DFT results

compound; symmetry; system; functional; remark; result; lab value
NiAs-type NiPo(10-10) surface; -; t_film = 7.2 Å; HSE12s; -; workfunction 4.3 eV; -
face-centered cubic Pd; -; -; HISS; -; calculated energy gap 0.0 eV; band gap = 0 eV (a metal, no gap)
CuRh; I4_1/amd; -; HSE06; -; "electronic DOS in a window of about ±0.2 eV centered on the Fermi energy 0.542 states/eV per atom; mean magnitude of the group velocity on the Fermi surface 3.679 10⁵ m/s"; -
CsAgCl2; Cmcm; (001) surface, 11.1 Å film; PBEsol; -; calculated minimum direct band gap 2.692 eV; -
Zr3HfO8; P422; -; r²SCAN; -; formation energy per atom -3.7 eV per atom; -
CoHfGe; Pnma; -; SevenNet-0 (machine-learned potential); -; atomic volume 15 Å^3/atom; -
Ga4AuPt3Ba2; P-4m2; neutral interstitial Au (Au_i), 30-atom cell, chemical potentials of the pure elements; r²SCAN; -; energy of formation 0.9 eV; -
GaZr2C; R-3m; -; LDA; -; electronic DOS in a window of about ±0.4 eV centered on the Fermi energy 0.387 states/eV per atom; -
GeSc2Te4(100) surface; I-4m2; t_film = 14.6 Å; HSEsol; -; conduction band minimum below the vacuum level 4.0 eV; -
LuY3S4Te2; C2; -; B3LYP; doubtful: it includes the strain energy of another functional's geometry; ΔE_mix vs. Immm Lu2S2Te and Immm Y2S2Te 0.536 meV per atom; -
ScGe2; Cmcm; Al atom occupying a Ge lattice site (AlGe) (next to 2 Ge and 6 Sc), sublattice concentration 1/36; r²SCAN; -; substitutional energy 0.5 eV; -
Cd7STe6; R3m; Al atom occupying a Cd lattice site (AlCd) (site 5 of 7), sublattice concentration 1/21; vdW-DF2; doubtful; "total spin moment ms of the cell 0.247 μB; largest on-site spin moment 0.017 μB"; -
Pd5ZrCa4(101) surface; P4/mmm; t_film = 10.1 Å; r2SCAN+D3(BJ)-ATM; -; calculated energy gap 0.0 eV; -
NiNbSi2(100) surface; P4/nmm; t_film = 5.3 Å; HSE06; doubtful: it includes the strain energy of another functional's geometry; surface energy σ 2.6 J/m^2; -
Al3Ni12VZr14; P4/m; -; PBEsol; -; "electronic DOS in a window of about ±0.4 eV centered on the Fermi energy 0.846 states/eV per atom; spin polarization near the Fermi level 2.81 %; largest on-site spin moment 1.911 μB"; -
PdYAs(100) surface; Pnma; t_film = 10.4 Å; TASK; -; calculated energy gap 0.0 eV; -